{"compound": "Si(100)-(2×1), with one F on each dimer atom", "system": "one impact of a neutral 50 eV Ar atom, incident along the normal, on a line that passes 1.31 Å from Si 2.5 Å below the top and 0.63 Å from Si 3.9 Å below the top, slab at 0 K", "method": "r2SCAN molecular dynamics", "remark": "one trajectory, not a mean", "greatest depth of the Ar (below the host's highest atom, negative above it) [Å]": 4.61, "closest approach of the projectile to any F atom [Å]": 2.14, "closest approach of the projectile to any Si atom [Å]": 1.44, "greatest recoil energy of any of the slab's Si atoms [eV]": 26.30, "greatest recoil energy of any of the slab's F atoms [eV]": 0.48}
{"compound": "(0001)-oriented graphite", "system": "one impact of a neutral 5 eV Ar atom, impact at 45° to the surface normal on a slab at 0 K, incoming line at perpendicular distances of 1.90 and 1.47 Å from two uppermost C atoms", "method": "r2SCAN molecular dynamics", "remark": "one trajectory, not a mean", "greatest depth of the Ar (below the host's highest atom, negative above it) [Å]": -2.01, "closest approach of the projectile to any C atom [Å]": 2.43}